Formula  Case  Functional  Remark  Result
excess V atom in non-crystalline Ru₅₀Ti₅₀  relaxed from the largest voids, mean over sites  PBEsol on r2SCAN geometries  not checked against measurements; a learned potential made the glass; other atoms move most in some hops  dissolution energy at the saddle point of the lowest-barrier hop, relative to bulk V 1.26 eV
an extra Ti atom in amorphous TaN  relaxed from the largest voids, mean over sites  RPBE on r2SCAN geometries  the same calculation in r2SCAN missed its lab check; a learned potential made the glass; an estimate, as the glass settled further at some sites; single hops understate the barrier to diffusion  dissolution energy at the saddle point of the lowest-barrier hop, relative to bulk Ti 0.80 eV
excess Re atom in non-crystalline Cu₅₀Ta₅₀  relaxed from the largest voids, mean over sites  r2SCAN  not checked against measurements; a learned potential made the glass; other atoms move most in some hops  dissolution energy at the saddle point of the lowest-barrier hop, relative to bulk Re 2.02 eV
excess Ta atom in non-crystalline Pd₈₀Si₂₀  relaxed from the largest voids, mean over sites  r2SCAN  not checked against measurements; a learned potential made the glass; other atoms move most in some hops  dissolution energy at the saddle point of the lowest-barrier hop, relative to bulk Ta 0.70 eV
excess La atom in non-crystalline Ru₄₆W₂₈N₂₆  relaxed from the largest voids, mean over sites  RPBE on r2SCAN geometries  the same calculation in r2SCAN missed its lab check; a learned potential made the glass; an estimate, as the glass settled further at some sites; a lower path may be missing; single hops understate the barrier to diffusion  dissolution energy at the saddle point of the lowest-barrier hop, relative to bulk La 1.26 eV